{"formula": "ordered Ag3In0.5Al0.5(11-20) surface", "sg": "No. 148", "case": "3.8 Å film", "xc": "PBEsol", "surface formation energy [J/m²]": 1.1}
{"formula": "SrAgBiSe3(010) surface", "sg": "No. 11", "case": "8.4 Å film", "xc": "HSE06", "surface formation energy [J/m²]": 0.4}
{"formula": "Pt2CuAl(100) surface", "sg": "No. 139", "case": "9.9 Å film", "xc": "SOGGA", "surface formation energy [J/m²]": 2.3}
{"formula": "RhCu2Al3", "sg": "P-3m1", "case": "(11-20) surface, 4.2 Å film", "xc": "HSE06", "remark": "doubtful: it includes the strain energy of another functional's geometry", "surface formation energy [J/m²]": 1.4}